Cu2MgIn2S5 [Cm]; DFT-r2SCAN; minimum site-exchange energy of two unlike atoms: 0.01 eV
Ni7Ge4 [Imm2]; DFT-r2SCAN (remark: another defect is cheaper); minimum site-exchange energy of two unlike atoms: 1.41 eV
Hf3NiGe3 [C2/m]; DFT-r2SCAN; minimum site-exchange energy of two unlike atoms: 1.55 eV
Hf2CuSi2 [C2/m]; DFT-r2SCAN; minimum site-exchange energy of two unlike atoms: 0.94 eV